- the (110) surface of non-polar orthorhombic (Pbcn) ZrO2, with water at a chemical potential of -1.5 eV from a free molecule's energy at 0 K, lowest termination found: r²SCAN+rVV10 (remark: this method missed its lab check; the Pbcn crystal isn't quite a minimum) surface energy 1.28 J/m²
- (001) surface of antipolar orthorhombic (Pbca) HfO2, long axis a, bare, lowest termination found: r²SCAN+rVV10 (remark: not checked against measurements) surface energy 2.21 J/m²
- Hf₀.₅Zr₀.₅O₂ (110) surface (monoclinic, bulk space group P21/c), bare, lowest termination found: r²SCAN+rVV10 (remark: not checked against measurements) surface energy 1.81 J/m²
- (111) surface of brookite (Pbca) TiO2, long axis a, with water at a chemical potential of -1.0 eV from a free molecule's energy at 0 K, lowest termination found: r²SCAN+rVV10 (remark: not checked against measurements) surface energy 1.22 J/m², water coverage 0 H2O per nm²